DFT results

crystal	symmetry	system	expt.	functional	remark	net spin moment [μB/atom]
CeCoSb2	P4/nmm, tetragonal	90° spiral spin structure	-	LDA	-	0.01
C20H16Br4FeS8Se8	P-1	-	-	rVV10	-	0.08
Eu2SnSeTe2	Imm2, orthorhombic	-	-	r²SCAN	-	2.33
BaMnO3 (barium manganite)	P-3m1, trigonal	-	-	HSE06	not the ground state	0.60
FeCoPb	P6_3/mmc, hexagonal	-	-	r²SCAN	-	1.40
Nb2MoNi	Fm-3m, cubic	using the Nb2MoRu cell parameters	-	SOGGA11	-	0.00
PuOF (plutonium oxyfluoride)	P4/nmm, tetragonal	-	-	r²SCAN	-	1.67
RbNaMnF5	Pmmm	-	-	HSE06	-	0.50
Zr2CoAs2	P6_3/mmc, hexagonal	-	-	PBEsol	-	0.11
VPt3Se6Te2	P3m1, trigonal	uniaxial [11-20] strain of +2%, laterally clamped	-	SCAN+rVV10	-	0.14
URhIn	P-62m, hexagonal	-	-	PBEsol	-	0.62
Cu2As2O7 (copper(II) pyroarsenate)	C2/m, monoclinic	uniaxial [001] strain of +1.6%, laterally clamped	-	r²SCAN	-	0.18
CuMnO2	P-1, triclinic	uniaxial strain ε = +2% along [100]	-	TPSSh	-	0.00
GaNi3	R-3m, rhombohedral	-	GaNi3 (Pm-3m): saturation moment per atom = 0.122 μB (doped with 1 at.% Fe; printed per Fe atom, magnetization)	TM	-	0.17
FeSbO4 (iron(III) antimonate)	I4_1md, tetragonal	AFM, alternating (001) planes	-	HSEsol	-	0.00
ZnMn2CrO6	R3	-	-	vdW-DF-cx	-	0.40
CdCl2-type cobalt(II) chloride	-	-	-	optB88-vdW	-	1.00
α-iron(III) oxide	-	-	saturation moment per atom = 0.002 μB (α (hematite), in a saturating field, along perpendicular to [111], weak ferromagnetic moment of canted antiferromagnet)	HSE06	-	2.00
Ca2IrGaO6	C2/m, monoclinic	-	-	GAM	-	0.20
Ti3Ru4Ni2Al3	P-3m1, trigonal	P-3m1 ordered phase, 33% dissimilar pairs	-	PBEsol	-	0.04
CrIr3	Pm-3m	+1.5% uniaxial strain along [111]	-	OFR2	-	0.31
Sc3HfCo4	Pmmm, orthorhombic	biaxially strained by +1.5% in the (001) plane	-	PBEsol	-	0.16
PtRhNi	P3m1	-	-	r2SCAN+rVV10	-	0.75
Co3Pt	I4/mmm, tetragonal	uniaxial strain ε = -3% along [001]	-	AM05	-	1.41
BaFeSeO6	P312	-	-	M08-SO	-	0.22
ScFe2Ga4	I4/mmm, tetragonal	at a pressure of 8 GPa	-	MS0	-	0.50
Rb3ErV2O8	P-3m1	-1.2% biaxial strain in the (11-20) plane	-	PBEsol	not the ground state	0.21
TiZr2CrN4	R3m, rhombohedral	-	-	r²SCAN	-	0.25
Hg3Mn4S3Te4	R3m, rhombohedral	-	-	PBEsol	-	1.39
Hf4Ta4MnFe7	P-43m, cubic	-	-	OFR2	-	0.18
MgVF6	C2/m	-	-	HSE06	-	0.12
Mn2AlAu	P4/mmm, tetragonal	using the Mn2AlZn cell parameters	-	r²SCAN	-	1.66